DFT results

Compound	Symmetry	Case	measured	Theory	Calculated bandgap energy [eV]
rutile VO₂	P4₂/mnm	FM configuration	VO2 (monoclinic, P21/c): band gap = 0.7 eV (low-temperature semiconducting phase)	DFT-r2SCAN	0.00